DFT results

1. amorphous SiO2 with 1.4 free OH per nm², etch step (*O)SiF3 + HF(g) + HF(g) → *OH + HF(g) + SiF4(g) (HF breaking the last Si-O back bond, with a second HF as the proton's relay; once the site has reacted with 2 HF), at the Si that starts bonded to F at 1.56, F at 1.57, F at 1.58 and O at 1.59 Å, whose 1.59 Å bond breaks, 1.45 nm² cell: transition-state theory on HSE06-D3(BJ)//r2SCAN+rVV10 with a ωB97M-V cluster correction (remark: r2SCAN+rVV10 missed its lab check on barriers; a higher saddle may lie on the way; one patch of a glass that a learned potential made; one site of one small amorphous model; the products lie above the transition state; the surface is metastable, as it has a lower form) log₁₀ of the surface reaction rate constant k (s⁻¹) from the adsorbed state at 25 °C -6.5, log₁₀ of the surface reaction rate constant k (s⁻¹) from the adsorbed state at 250 °C 1.2, log₁₀ of the surface reaction rate constant k (s⁻¹) from the adsorbed state at 600 °C 5.3
2. amorphous Si3N4 with 4.3 NH2 and 4.3 NH per nm², etch step (*N)SiF3 + HF(g) + H2O(g) → *NH + H2O(g) + SiF4(g) (HF breaking the last Si-N back bond, with H2O as the proton's relay; once the site has reacted with 2 HF), at the Si that starts bonded to F at 1.58, F at 1.58, F at 1.58 and N at 1.67 Å, whose 1.67 Å bond breaks, 1.16 nm² cell: transition-state theory on HSE06-D3(BJ)//r2SCAN+rVV10 (remark: r2SCAN+rVV10 missed its lab check on barriers; a proton is already shared or passed in the adsorbed state; its edge-sharing tetrahedra may be unusually reactive; one patch of a glass that a learned potential made; one site of one small amorphous model; the surface is metastable, as it has a lower form) log₁₀ of the surface reaction rate constant k (s⁻¹) from the adsorbed state at 25 °C -13.3, log₁₀ of the surface reaction rate constant k (s⁻¹) from the adsorbed state at 250 °C -2.7, log₁₀ of the surface reaction rate constant k (s⁻¹) from the adsorbed state at 600 °C 2.9
3. Ge(111) with every top Ge atom bearing a single F, etch step (*Ge)3GeF + H2O(g) + H2O(g) → (*Ge)3Ge(OH) + HF(g) + H2O(g) (H2O replacing F, with a second H2O as the proton's relay), surface area of 1.25 nm² per cell: transition-state theory on HSE06-D3(BJ)//r2SCAN+rVV10 (remark: r2SCAN+rVV10 missed its lab check on barriers; the products lie above the transition state) log10 k (k in s⁻¹) at 25 °C, starting from the adsorbed state 9.8, log10 k (k in s⁻¹) at 250 °C, starting from the adsorbed state 11.1, log10 k (k in s⁻¹) at 600 °C, starting from the adsorbed state 11.7
4. clean Si(001)-(2×1) surface, reaction PH2C(CH3)3(g) → PHC(CH3)3* + H* (dissociative adsorption) at neighbouring atoms of two dimers in one row (bare Si and bare Si), A = 2.36 nm² per surface cell: transition-state theory on r2SCAN+rVV10 (remark: this method missed its lab check on barriers; the path was followed in a higher electronic state) log10 k (s⁻¹) for barrier crossing from the adsorbed state, 400 °C 8.7, log10 k (s⁻¹) for barrier crossing from the adsorbed state, 600 °C 9.7, log10 k (s⁻¹) for barrier crossing from the adsorbed state, 800 °C 10.4, log10 k (s⁻¹) for barrier crossing from the adsorbed state, 1000 °C 10.8
5. OH-covered bixbyite In2O3(111), bridging OH site density 3.4 per nm², reaction O-H* + InMe2(OiPr) → O-InMe(OiPr)* + CH4 (first ligand exchange), A = 1.78 nm² per surface cell: transition-state theory on RPBE//r2SCAN+rVV10 (remark: r2SCAN+rVV10 missed its lab check on barriers) log10 k (s⁻¹) for barrier crossing from the adsorbed state, 100 °C -2.3, log10 k (s⁻¹) for barrier crossing from the adsorbed state, 200 °C 1.0, log10 k (s⁻¹) for barrier crossing from the adsorbed state, 300 °C 3.2, log10 k (s⁻¹) for barrier crossing from the adsorbed state, 400 °C 4.7
6. non-crystalline HfO2 with 6.7 surface OH per nm², reaction O-AlMe2* + H2O → O-AlMe(OH)* + CH4 (co-reactant's ligand exchange; following O-H* + AlMe3 → O-AlMe2* + CH4; the grafted Al is bonded to one O and one OH of the surface), A = 1.19 nm² per surface cell: transition-state theory on ωB97M-V//r2SCAN+rVV10 (remark: r2SCAN+rVV10 missed its lab check on barriers; a higher saddle may lie on the way; one patch of a glass that a learned potential made; the barrier may be largely the molecule's release from another site; this method's largest rise lies between other states) log10 k (s⁻¹) for barrier crossing from the adsorbed state, 300 °C 5.4, log10 k (s⁻¹) for barrier crossing from the adsorbed state, 400 °C 6.5